Relaxed structures from a DFT study of Ga on Si's site near the interface of amorphous SiO2 on amorphous InGaZnO4

They can include metastable forms and reference structures, such as a clean host or a free molecule. Learned potentials proposed many of the starting structures, and made any amorphous part.

A periodic cell (Ga21In20O150Si34Zn20, net moment 1 μB), relaxed in HSE06:
245
Lattice="11 0 0 0 11 0 0 0 26.3236" pbc="T T T"
O 6.865 4.556 0.037
O 4.737 10.324 0.034
Si 9.3 10.08 0.083
O 7.608 9.968 0.16
O 9.735 0.555 0.385
O 6.697 1.9 0.413
O 1.545 7.497 0.529
Zn 8.831 2.158 0.588
O 4.626 3.772 0.57
Zn 0.425 5.813 0.593
Ga 6.264 0.158 0.715
O 2.155 2.498 0.725
O 2.112 10.446 0.817
In 5.384 5.811 0.933
O 9.52 6.062 0.998
O 6.638 7.468 1.126
O 9.982 9.06 1.17
In 8.612 7.613 1.88
Ga 0.934 8.735 1.915
Zn 2.995 3.876 1.977
In 1.909 1.008 2.202
O 9.058 3.227 2.177
O 1.051 4.738 2.188
O 6.054 10.782 2.478
O 4.322 5.414 2.69
Zn 4.62 9.389 2.733
O 2.726 8.472 2.845
Ga 10.695 3.611 2.864
O 10.98 7.495 3.087
O 0.75 10.258 3.129
O 5.998 2.843 3.192
O 0.443 2.007 3.308
O 3.514 10.943 3.348
O 3.128 2.535 3.437
Zn 7.862 2.501 3.467
O 8.166 8.556 3.661
Ga 5.56 4.514 3.802
Zn 3.668 7.002 3.762
O 7.023 5.618 3.929
Zn 0.811 5.913 3.897
Zn 7.419 10.31 3.853
In 5.041 1.204 4.014
O 8.559 0.85 4.237
Ga 2.244 9.855 4.163
O 5.146 8.22 4.274
O 10.369 4.53 4.497
In 10.643 0.626 4.652
In 9.962 8.175 4.773
O 2.423 6.14 4.942
Zn 6.848 7.402 4.865
Ga 2.565 2.203 5.17
O 6.173 10.897 5.267
O 1.744 0.561 5.396
In 8.427 4.95 5.373
O 4.772 4.585 5.464
O 7.308 3.18 5.591
O 2.629 9.017 5.716
O 10.535 9.852 5.719
O 8.608 6.959 5.829
O 4.26 1.879 5.902
Zn 5.071 9.323 5.976
O 0.198 7.03 6.104
O 1.881 3.563 6.25
O 10.114 1.877 6.295
Zn 10.887 3.667 6.333
Ga 3.157 4.981 6.286
In 7.94 1.266 6.353
Ga 1.897 7.533 6.53
Ga 5.66 3.534 6.746
O 6.251 7.959 6.954
O 9.461 4.797 7.287
In 2.017 10.493 7.255
O 2.995 6.376 7.454
Ga 10.019 6.641 7.503
O 8.176 10.536 7.465
Ga 4.521 0.976 7.643
O 6.142 1.85 7.6
Zn 10.046 9.847 7.601
O 4.26 10.156 7.56
O 6.602 4.917 7.689
O 4.008 3.899 7.899
Ga 7.537 8.866 7.89
O 2.763 1.267 8.185
O 1.61 8.628 8.194
Zn 10.377 1.667 8.325
O 9.227 8.142 8.257
O 8.5 2.233 8.437
Zn 5.725 6.634 8.385
O 0.332 10.998 8.431
Ga 2.412 3.028 8.456
Ga 7.985 4.033 8.599
O 0.579 3.267 8.713
O 0.371 6.184 8.781
Ga 6.831 1.476 9.392
In 2.315 6.963 9.408
O 4.379 7.636 9.485
Ga 10.804 4.686 9.64
O 6.857 9.114 9.597
O 5.054 0.711 9.666
In 4.762 9.62 9.712
Zn 4.854 4.095 9.815
O 6.644 3.3 9.927
O 8.97 4.878 9.932
Zn 0.957 9.63 9.975
O 3.145 3.027 10.247
O 6.324 6.135 10.438
O 3.538 5.565 10.586
O 2.866 10.126 10.721
O 7.702 0.709 10.82
O 10.333 10.323 10.818
In 8.378 9.655 10.888
In 3.172 1.12 10.969
O 1.437 7.984 11.107
Ga 7.961 5.834 11.218
O 0.594 4.96 11.284
Ga 4.813 6.755 11.307
O 9.814 2.493 11.398
Zn 2.419 4.285 11.54
O 9.018 7.252 11.666
Ga 10.615 0.874 11.805
In 7.791 2.648 11.78
O 1.306 1.587 11.966
O 4.74 8.492 12.05
O 5.763 2.452 12.335
In 0.155 6.893 12.324
Zn 10.677 3.778 12.577
O 7.615 4.618 12.569
In 2.708 8.91 12.758
O 7.609 9.469 12.788
O 3.637 1.101 13.037
O 4.614 5.684 13.108
O 9.957 0.048 13.373
O 2.243 6.844 13.418
Si 5.142 1.5 13.526
O 2.501 4.152 13.474
Ga 5.77 9.165 13.528
O 10.379 5.429 13.604
Zn 8.518 7.859 13.552
O 10.446 8.395 13.64
O 5.95 0.099 13.672
Zn 7.933 0.189 13.661
In 5.952 4.171 13.788
O 1.39 10.163 13.766
Si 3.155 5.601 13.923
In 1.932 1.993 13.984
O 8.244 2.081 13.958
O 10.888 2.641 14.141
Si 10.847 9.878 14.119
O 6.62 7.712 14.291
O 4.081 9.222 14.527
O 5.122 2.528 14.746
Si 9.477 2.527 14.936
Si 9.859 5.429 15.13
O 8.839 6.667 15.297
O 9.105 4.027 15.458
O 3.518 5.613 15.511
O 6.622 4.942 15.648
O 10.328 10.019 15.666
Ga 7.073 6.772 15.759
O 2.162 2.005 15.949
O 0.117 5.582 16.117
Si 4.063 9.679 16.096
O 9.678 1.532 16.189
O 5.381 10.589 16.304
O 2.76 10.515 16.538
O 7.89 10.725 16.557
Si 9.492 10.992 16.644
Si 2.496 1.011 17.138
O 4.493 3.771 17.081
Si 3.589 5.091 17.054
O 4.22 8.44 17.103
Si 6.498 0.16 17.295
O 6.333 1.765 17.443
O 6.644 7.353 17.353
O 2.097 4.844 17.63
Si 0.599 5.454 17.633
O 3.8 1.449 18.012
Si 4.995 2.53 17.967
O 4.352 6.12 18.04
Si 5.19 7.501 17.992
O 1.288 0.977 18.208
O 9.979 10.751 18.153
O 0.618 6.952 18.256
O 10.584 4.533 18.498
O 6.38 10.517 18.776
Si 10.948 0.707 19.028
O 10.086 2.051 19.286
O 5.353 3.092 19.448
O 5.545 8.108 19.463
O 2.579 8.138 19.628
Si 1.154 7.373 19.708
Si 10.328 3.561 19.764
Si 5.771 9.638 19.975
O 0.305 0.01 20.428
O 3.097 3.967 20.463
O 0.131 8.372 20.465
O 4.266 10.026 20.454
O 1.359 6.024 20.562
O 0.627 3.526 20.708
Si 4.68 3.842 20.692
O 9.083 4.079 20.683
O 5.208 5.364 20.884
Si 3.284 8.831 20.92
Si 1.76 4.571 21.106
Si 0.56 9.697 21.312
O 6.677 9.809 21.29
O 3.988 7.655 21.799
O 2.103 9.531 21.768
O 4.952 3.009 22.046
Si 4.968 6.408 22.091
Si 8.796 3.953 22.268
O 6.433 6.961 22.434
O 7.527 3.006 22.539
O 1.901 4.733 22.7
O 10.737 9.827 22.669
O 8.847 8.034 22.842
Si 6.698 10.37 22.821
O 6.029 0.836 22.939
Si 6.092 2.434 23.021
O 10.132 3.432 23.009
O 8.499 5.403 22.976
Si 7.816 6.863 23.212
O 8.273 10.598 23.154
O 4.349 5.559 23.353
Si 9.381 9.464 23.41
Si 2.898 5.06 23.909
O 6.028 9.355 23.857
O 5.776 2.923 24.534
Si 10.538 3.461 24.579
O 2.345 6.341 24.749
O 0.703 2.375 24.838
O 2.941 3.692 24.79
O 7.554 6.895 24.821
O 9.684 9.396 24.987
O 2.947 0.921 25.11
O 2.817 9.086 25.082
O 10.862 4.95 25.175
O 9.106 3.196 25.329
Si 2.217 2.368 25.431
In 6.169 8.443 25.635
In 8.679 5.276 25.659
Si 2.74 7.58 25.716
Si 3.139 10.483 25.888
Si 5.934 3.226 26.11
O 4.292 7.283 26.195

A periodic cell (Ga21In20O150Si34Zn20, charge -1), relaxed in HSE06:
245
Lattice="11 0 0 0 11 0 0 0 26.3236" pbc="T T T"
O 6.872 4.555 0.018
O 4.753 10.329 0.009
Si 9.299 10.074 0.084
O 7.608 9.965 0.165
O 9.736 0.552 0.37
O 6.705 1.898 0.404
O 1.547 7.498 0.525
Zn 8.837 2.156 0.59
O 4.638 3.767 0.557
Zn 0.425 5.809 0.598
Ga 6.267 0.158 0.717
O 2.168 2.504 0.721
O 2.135 10.461 0.811
In 5.387 5.803 0.926
O 9.519 6.06 0.988
O 6.644 7.458 1.113
O 9.981 9.057 1.173
In 8.612 7.607 1.881
Ga 0.936 8.718 1.93
Zn 2.989 3.878 1.988
In 1.915 1.008 2.203
O 9.046 3.221 2.18
O 1.043 4.731 2.187
O 6.054 10.774 2.477
O 4.321 5.403 2.679
O 2.725 8.466 2.845
Zn 4.625 9.383 2.753
Ga 10.687 3.603 2.866
O 10.971 7.481 3.085
O 0.755 10.251 3.12
O 5.99 2.83 3.186
O 0.426 1.99 3.288
O 3.517 10.937 3.349
O 3.116 2.528 3.44
Zn 7.857 2.497 3.483
O 8.162 8.553 3.655
Ga 5.558 4.502 3.801
Zn 3.663 6.992 3.764
O 7.02 5.606 3.923
Zn 0.794 5.901 3.92
Zn 7.416 10.304 3.866
In 5.043 1.195 4.026
O 8.557 0.842 4.246
Ga 2.241 9.857 4.17
O 5.145 8.202 4.277
O 10.361 4.515 4.496
In 10.642 0.622 4.657
In 9.953 8.168 4.773
O 2.422 6.122 4.93
Zn 6.844 7.391 4.874
Ga 2.572 2.197 5.184
O 6.159 10.875 5.266
O 1.748 0.553 5.392
In 8.418 4.939 5.383
O 4.77 4.574 5.46
O 7.303 3.165 5.58
O 2.638 9.004 5.71
O 10.561 9.838 5.707
O 8.599 6.951 5.813
O 4.267 1.874 5.907
Zn 5.064 9.305 5.996
O 0.195 7.01 6.086
O 1.877 3.561 6.242
O 10.119 1.869 6.3
Ga 3.157 4.978 6.288
In 7.95 1.272 6.375
Zn 10.887 3.66 6.355
Ga 1.887 7.532 6.534
Ga 5.648 3.526 6.756
O 6.257 7.951 6.964
O 9.462 4.792 7.276
In 2.029 10.483 7.264
O 2.988 6.376 7.445
O 8.198 10.515 7.428
Ga 10.03 6.626 7.506
O 6.143 1.842 7.608
Zn 10.065 9.829 7.595
O 4.252 10.147 7.57
Ga 4.525 0.961 7.668
O 6.607 4.911 7.678
O 4.003 3.901 7.892
Ga 7.544 8.864 7.898
O 2.76 1.272 8.166
O 9.236 8.13 8.239
O 1.585 8.618 8.174
Zn 10.374 1.658 8.347
O 8.498 2.234 8.438
Zn 5.734 6.635 8.422
O 0.336 10.993 8.424
Ga 2.412 3.028 8.463
Ga 7.969 4.031 8.621
O 0.573 3.265 8.707
O 0.384 6.164 8.765
Ga 6.818 1.484 9.42
In 2.321 6.97 9.411
O 4.372 7.636 9.478
Ga 10.797 4.684 9.647
O 6.877 9.134 9.602
O 5.045 0.703 9.67
Zn 4.846 4.103 9.842
In 4.775 9.602 9.773
O 6.63 3.305 9.93
O 8.965 4.904 9.918
Zn 0.945 9.641 9.995
O 3.143 3.021 10.241
O 6.319 6.144 10.446
O 3.533 5.558 10.568
O 2.852 10.128 10.711
O 7.691 0.724 10.833
O 10.331 10.364 10.815
In 8.387 9.668 10.922
In 3.15 1.118 10.983
O 1.417 7.988 11.088
Ga 7.956 5.836 11.246
O 0.586 4.962 11.281
O 9.794 2.508 11.406
Ga 4.81 6.715 11.37
Zn 2.41 4.284 11.534
O 9.014 7.266 11.665
Ga 10.612 0.9 11.836
In 7.771 2.653 11.835
O 1.304 1.609 11.965
O 4.742 8.509 12.021
In 0.144 6.899 12.33
O 5.76 2.485 12.386
Zn 10.657 3.794 12.592
O 7.624 4.617 12.577
In 2.708 8.904 12.764
O 7.636 9.498 12.809
O 3.626 1.095 13.03
O 4.592 5.682 13.078
O 9.958 0.054 13.387
O 2.23 6.846 13.377
Si 5.127 1.502 13.541
O 2.484 4.154 13.459
Ga 5.78 9.161 13.528
O 10.39 5.434 13.616
Zn 8.509 7.854 13.594
O 10.445 8.403 13.636
O 5.938 0.096 13.656
Zn 7.924 0.195 13.726
O 1.39 10.16 13.752
Si 3.149 5.607 13.904
In 1.959 2.033 14
O 8.254 2.085 14.005
In 6.007 4.18 13.972
O 10.9 2.616 14.12
Si 10.851 9.881 14.121
O 6.622 7.712 14.243
O 4.076 9.2 14.52
O 5.063 2.472 14.791
Si 9.511 2.532 14.96
Si 9.855 5.452 15.146
O 8.823 6.671 15.291
O 9.184 4.021 15.498
O 3.422 5.63 15.495
O 6.33 5.048 15.698
Ga 6.999 6.67 15.718
O 10.344 10.014 15.675
O 2.107 1.996 15.978
O 0.129 5.641 16.119
Si 4.052 9.661 16.088
O 9.725 1.528 16.206
O 5.378 10.561 16.295
O 2.744 10.507 16.497
O 7.892 10.757 16.517
Si 9.499 10.99 16.643
Si 3.625 5.121 17.025
Si 2.483 0.984 17.138
O 4.353 3.707 17.104
O 4.17 8.446 17.128
O 6.676 7.552 17.239
Si 6.495 0.155 17.27
O 6.307 1.756 17.425
Si 0.613 5.505 17.63
O 2.132 4.973 17.672
Si 4.957 2.504 17.949
Si 5.249 7.531 17.93
O 3.795 1.382 18.019
O 4.477 6.111 17.979
O 1.29 0.917 18.229
O 9.952 10.744 18.165
O 0.556 6.992 18.288
O 10.618 4.542 18.487
O 6.41 10.52 18.761
Si 10.934 0.695 19.033
O 10.098 2.059 19.276
O 5.339 3.07 19.433
O 5.574 8.099 19.437
O 2.566 8.145 19.625
Si 10.347 3.571 19.742
Si 1.139 7.386 19.722
Si 5.797 9.626 19.945
O 4.292 10.02 20.43
O 0.267 0.017 20.454
O 3.103 3.976 20.472
O 0.134 8.38 20.51
O 1.358 6.037 20.574
O 0.634 3.53 20.706
Si 4.687 3.836 20.672
O 9.101 4.085 20.671
O 5.224 5.356 20.87
Si 3.297 8.84 20.897
Si 1.763 4.58 21.102
Si 0.574 9.712 21.332
O 6.695 9.8 21.273
O 3.996 7.657 21.778
O 2.13 9.563 21.753
O 4.966 3.009 22.032
Si 4.976 6.409 22.066
Si 8.811 3.956 22.253
O 6.441 6.96 22.419
O 7.542 3.009 22.527
O 1.898 4.735 22.7
O 10.776 9.823 22.71
O 8.862 8.033 22.832
Si 6.72 10.366 22.798
O 6.052 0.833 22.918
Si 6.107 2.431 23.003
O 10.14 3.435 23.006
O 8.51 5.405 22.966
O 8.296 10.597 23.132
Si 7.824 6.866 23.196
O 4.352 5.566 23.334
Si 9.397 9.46 23.409
O 6.056 9.355 23.845
Si 2.905 5.068 23.898
O 5.789 2.913 24.52
Si 10.549 3.465 24.575
O 2.354 6.349 24.741
O 0.717 2.384 24.835
O 2.953 3.703 24.785
O 7.559 6.896 24.806
O 9.671 9.38 24.991
O 2.96 0.931 25.099
O 2.822 9.092 25.08
O 10.869 4.956 25.168
O 9.12 3.197 25.331
Si 2.231 2.377 25.428
In 8.684 5.28 25.644
In 6.176 8.445 25.627
Si 2.744 7.586 25.714
Si 3.152 10.492 25.88
Si 5.944 3.222 26.096
O 4.295 7.287 26.193

A periodic cell (Ga21In20O150Si34Zn20, charge +1), relaxed in HSE06:
245
Lattice="11 0 0 0 11 0 0 0 26.3236" pbc="T T T"
O 6.862 4.554 0.053
Si 9.304 10.088 0.079
O 4.699 10.318 0.118
O 7.609 9.967 0.163
O 9.735 0.556 0.431
O 6.689 1.899 0.417
O 1.556 7.482 0.545
Zn 8.83 2.161 0.573
O 4.622 3.77 0.587
Zn 0.428 5.81 0.59
Ga 6.262 0.154 0.718
O 2.134 2.484 0.743
O 2.061 10.412 0.836
In 5.391 5.812 0.939
O 9.526 6.052 1.026
O 6.646 7.473 1.139
O 9.993 9.055 1.155
In 8.623 7.622 1.884
Ga 0.943 8.764 1.892
Zn 3.016 3.866 1.965
In 1.896 1.002 2.215
O 9.098 3.216 2.175
O 1.071 4.738 2.198
O 6.07 10.804 2.496
O 4.347 5.424 2.707
Zn 4.619 9.407 2.698
O 2.736 8.481 2.849
Ga 10.72 3.613 2.882
O 10.998 7.519 3.097
O 6.04 2.858 3.228
O 0.751 10.272 3.158
O 0.492 2.034 3.387
O 3.173 2.546 3.446
Zn 7.893 2.475 3.431
O 3.512 10.954 3.354
O 8.184 8.556 3.684
Ga 5.583 4.529 3.818
Zn 3.691 7.015 3.758
Zn 0.838 5.93 3.863
Zn 7.425 10.31 3.861
In 5.047 1.218 4.005
O 7.047 5.634 3.961
Ga 2.256 9.846 4.165
O 8.575 0.85 4.251
O 5.162 8.249 4.266
O 10.383 4.544 4.516
In 10.655 0.625 4.688
In 9.982 8.175 4.787
O 2.43 6.163 4.947
Zn 6.859 7.418 4.869
Ga 2.575 2.213 5.16
O 6.187 10.928 5.289
O 1.762 0.578 5.435
In 8.447 4.959 5.383
O 4.792 4.605 5.479
O 7.311 3.2 5.666
O 2.667 9.027 5.727
O 10.583 9.842 5.745
O 4.277 1.891 5.918
O 8.63 6.974 5.89
Zn 5.063 9.334 5.966
O 0.203 7.04 6.142
In 7.901 1.258 6.349
O 10.084 1.894 6.323
O 1.896 3.561 6.268
Zn 10.896 3.675 6.338
Ga 3.168 4.991 6.279
Ga 1.913 7.536 6.516
Ga 5.67 3.539 6.76
O 6.256 7.97 6.946
O 9.444 4.791 7.321
In 2.06 10.502 7.264
O 8.224 10.53 7.423
O 3.002 6.38 7.456
Ga 10.011 6.654 7.529
Ga 4.559 0.986 7.628
Zn 10.083 9.851 7.618
O 4.3 10.171 7.586
O 6.16 1.864 7.679
O 6.576 4.907 7.771
O 4.011 3.901 7.892
Ga 7.546 8.889 7.853
O 1.621 8.638 8.198
O 2.823 1.257 8.269
Zn 10.38 1.672 8.312
O 9.222 8.159 8.347
O 0.372 0.025 8.431
Ga 2.417 3.033 8.435
Zn 5.723 6.659 8.381
O 8.504 2.208 8.551
Ga 8.006 4.029 8.601
O 0.585 3.268 8.702
O 0.353 6.185 8.813
In 2.319 6.956 9.397
Ga 6.861 1.476 9.519
O 4.38 7.661 9.483
O 6.896 9.178 9.571
Ga 10.82 4.666 9.671
In 4.801 9.622 9.746
O 5.123 0.692 9.773
Zn 4.864 4.115 9.761
Zn 0.991 9.62 9.941
O 6.646 3.313 10.004
O 8.974 4.861 9.971
O 3.153 3.046 10.238
O 6.361 6.236 10.426
O 3.587 5.575 10.544
O 2.873 10.112 10.735
O 10.303 10.276 10.701
In 8.529 9.263 10.805
In 3.161 1.121 10.875
O 7.785 0.799 11.039
O 1.443 7.994 11.101
Ga 7.97 5.88 11.193
O 0.668 4.962 11.276
Ga 4.824 6.776 11.305
O 9.917 2.575 11.366
Ga 10.543 0.862 11.638
Zn 2.528 4.301 11.559
O 9.049 7.292 11.634
In 7.908 2.848 11.783
O 1.283 1.428 11.892
O 4.762 8.53 12.035
O 5.791 2.568 12.423
In 0.256 6.846 12.355
Zn 10.959 3.719 12.639
O 7.608 4.748 12.597
In 2.716 8.958 12.716
O 7.611 9.408 12.703
O 3.663 1.084 12.964
O 4.596 5.775 13.085
O 9.932 0.034 13.239
Zn 7.919 0.278 13.158
O 2.459 4.27 13.449
O 2.239 6.956 13.437
Si 5.14 1.486 13.491
Ga 5.747 9.194 13.527
O 5.983 0.106 13.589
O 10.419 5.392 13.577
Zn 8.547 7.874 13.614
O 10.462 8.409 13.57
In 5.953 4.273 13.821
O 1.347 10.239 13.817
O 8.262 2.084 13.854
Si 3.134 5.673 13.92
In 1.786 1.448 13.959
O 10.925 2.515 14.145
Si 10.771 9.899 14.077
O 6.682 7.804 14.31
O 4.061 9.267 14.506
O 5.167 2.514 14.728
Si 9.473 2.478 14.886
Si 9.867 5.394 15.095
O 8.835 6.641 15.207
O 9.13 3.983 15.39
O 3.468 5.676 15.504
O 6.324 5.107 15.589
O 10.201 10.01 15.59
O 2.321 1.869 15.822
Ga 7.071 6.717 15.774
O 9.593 1.496 16.15
O 0.084 5.576 16.119
Si 4.058 9.656 16.108
O 5.333 10.629 16.279
O 2.73 10.423 16.604
Si 9.412 10.967 16.637
O 7.828 10.683 16.651
O 4.401 3.721 17.05
Si 3.601 5.111 17.026
Si 2.51 0.964 17.122
O 4.285 8.392 17.056
Si 6.435 0.168 17.321
O 6.287 1.778 17.434
O 6.727 7.4 17.361
O 2.106 4.903 17.625
Si 0.585 5.445 17.635
O 3.778 1.415 18.03
Si 4.947 2.532 17.973
O 4.435 6.088 18.012
Si 5.255 7.479 17.984
O 1.236 1.056 18.096
O 10.003 10.721 18.105
O 0.543 6.935 18.272
O 10.601 4.476 18.483
O 6.259 10.546 18.8
Si 10.951 0.7 18.979
O 10.063 2.014 19.288
O 5.308 3.115 19.439
O 5.542 8.099 19.461
Si 1.071 7.348 19.73
O 2.518 8.077 19.652
Si 10.33 3.524 19.762
Si 5.703 9.63 19.997
O 0.396 10.988 20.344
O 3.087 4.05 20.469
O 0.058 8.374 20.464
O 4.189 9.976 20.467
O 1.234 6.005 20.602
O 0.633 3.476 20.705
Si 4.664 3.868 20.697
O 9.087 4.058 20.673
O 5.25 5.365 20.905
Si 3.223 8.775 20.942
Si 1.72 4.567 21.124
Si 0.526 9.698 21.288
O 6.606 9.813 21.314
O 3.957 7.614 21.812
O 2.042 9.46 21.803
O 4.922 3.015 22.041
Si 4.965 6.394 22.116
Si 8.782 3.953 22.257
O 7.503 3.017 22.533
O 6.407 6.985 22.49
O 10.658 9.919 22.605
O 1.874 4.71 22.72
O 8.834 8.055 22.849
Si 6.633 10.381 22.843
O 5.979 0.853 22.948
O 8.492 5.414 22.946
Si 6.066 2.449 23.019
O 10.115 3.434 23.008
Si 7.82 6.868 23.214
O 8.204 10.605 23.184
O 4.337 5.527 23.362
Si 9.348 9.501 23.398
Si 2.886 5.034 23.919
O 5.955 9.387 23.897
O 5.763 2.94 24.538
Si 10.524 3.46 24.575
O 2.927 3.669 24.807
O 2.346 6.316 24.768
O 7.579 6.896 24.832
O 0.68 2.368 24.852
O 9.698 9.444 24.969
O 2.92 0.897 25.144
O 2.814 9.07 25.103
O 10.85 4.946 25.183
O 9.087 3.2 25.323
Si 2.193 2.35 25.444
In 6.182 8.425 25.634
In 8.68 5.277 25.679
Si 2.745 7.56 25.725
Si 3.114 10.461 25.919
Si 5.927 3.227 26.113
O 4.3 7.273 26.2
